Simulation summary

crystal & symmetry & system & functional & remark & result \\
\hline
CuPt-ordered In$_{2}$AsP & - & C at the P position & r2SCAN+rVV10 with HSE06 band edges & - & trap level E$_{t}$ − E$_{v}$ (0/-1) 0.02 eV; trap depth E$_{c}$ − E$_{t}$ (0/-1) 0.81 eV \\
ReI3 & P21/m & Te on I's site, site 4f at 0.15 0.59 0.98 & HSE06 & - & trap level E$_{t}$ − E$_{v}$ (+1/0) 0.09 eV; trap depth E$_{c}$ − E$_{t}$ (+1/0) 1.24 eV; trap level E$_{t}$ − E$_{v}$ (0/-1) 1.04 eV; trap depth E$_{c}$ − E$_{t}$ (0/-1) 0.30 eV \\
orthorhombic GeS & - & Al at the Ge position & DD-RSH-CAM & further charges may be stable & trap level E$_{t}$ − E$_{v}$ (+1/-1) 0.97 eV; trap depth E$_{c}$ − E$_{t}$ (+1/-1) 0.68 eV \\
monoclinic CaGe$_{4}$O$_{9}$ & C2 & Ge vacancy, Wyckoff position 4c at (0.22, 0.29, 0.32) & HSE06 & further charges may be stable & trap level E$_{t}$ − E$_{v}$ (+4/+3) 0.46 eV; trap depth E$_{c}$ − E$_{t}$ (+4/+3) 4.70 eV; trap level E$_{t}$ − E$_{v}$ (+3/+2) 1.14 eV; trap depth E$_{c}$ − E$_{t}$ (+3/+2) 4.03 eV; trap level E$_{t}$ − E$_{v}$ (+2/0) 2.32 eV; trap depth E$_{c}$ − E$_{t}$ (+2/0) 2.84 eV \\
orthorhombic Al$_{2}$MgO$_{4}$ & Cmcm & Cr at the Mg position & HSE06 & - & trap level E$_{t}$ − E$_{v}$ (+2/+1) 0.48 eV; trap depth E$_{c}$ − E$_{t}$ (+2/+1) 6.64 eV; trap level E$_{t}$ − E$_{v}$ (+1/0) 3.39 eV; trap depth E$_{c}$ − E$_{t}$ (+1/0) 3.72 eV; trap level E$_{t}$ − E$_{v}$ (0/-1) 6.51 eV; trap depth E$_{c}$ − E$_{t}$ (0/-1) 0.60 eV \\
orthorhombic VZn$_{2}$N$_{3}$ & Cmc2$_{1}$ & H at an interstitial site & r2SCAN with HSE06 band edges & - & trap level E$_{t}$ − E$_{v}$ (+1/0) 2.30 eV; trap depth E$_{c}$ − E$_{t}$ (+1/0) 0.04 eV \\
rutile TiO2 & P42/mnm & interstitial O & DD-RSH-CAM & further charges may be stable & trap level E$_{t}$ − E$_{v}$ (0/-2) 2.45 eV; trap depth E$_{c}$ − E$_{t}$ (0/-2) 1.63 eV \\
orthorhombic CdHgS$_{2}$ & Pna2$_{1}$ & native Cd interstitial & HSE06 & further charges may be stable & trap level E$_{t}$ − E$_{v}$ (+2/+1) 1.29 eV; trap depth E$_{c}$ − E$_{t}$ (+2/+1) 0.03 eV; trap level E$_{t}$ − E$_{v}$ (+1/0) 1.32 eV; trap depth E$_{c}$ − E$_{t}$ (+1/0) 0.00 eV \\
monoclinic MgCu$_{2}$SiTeSe$_{3}$ & Cm & Cu vacancy & HSE06 & - & trap level E$_{t}$ − E$_{v}$ (0/-1) 0.08 eV; trap depth E$_{c}$ − E$_{t}$ (0/-1) 1.70 eV \\
MgSnAsP & I212121 & P vacancy & r2SCAN+rVV10 with HSE06 band edges & - & trap level E$_{t}$ − E$_{v}$ (+1/0) 0.65 eV; trap depth E$_{c}$ − E$_{t}$ (+1/0) 1.06 eV; trap level E$_{t}$ − E$_{v}$ (0/-1) 0.89 eV; trap depth E$_{c}$ − E$_{t}$ (0/-1) 0.83 eV \\
bixbyite In$_{2}$O$_{3}$ & Ia$\bar{3}$ & O vacancy complexed with Hf at the In position & PBE0 & - & trap level E$_{t}$ − E$_{v}$ (+3/+2) 2.72 eV; trap level E$_{t}$ − E$_{v}$ (+2/+1) 2.76 eV \\
spinel MgEr$_{2}$Se$_{4}$ & - & Er vacancy & r2SCAN+rVV10 with HSE06 band edges & further charges may be stable; 4f levels left out & trap level E$_{t}$ − E$_{v}$ (+3/+2) 0.23 eV; trap depth E$_{c}$ − E$_{t}$ (+3/+2) 1.95 eV; trap level E$_{t}$ − E$_{v}$ (+2/+1) 0.46 eV; trap depth E$_{c}$ − E$_{t}$ (+2/+1) 1.72 eV; trap level E$_{t}$ − E$_{v}$ (+1/-2) 0.86 eV; trap depth E$_{c}$ − E$_{t}$ (+1/-2) 1.32 eV \\